Computed values

HSE12 gives a film with its surfaces parallel to the (110) planes of In3Zr5 (~8 Å slab cut parallel to {101} of the tetragonal parent structure, with Al occupying the outermost In sites) a mean density of states in a window of roughly ±0.2 eV centred on EF of 0.811 states/eV per atom.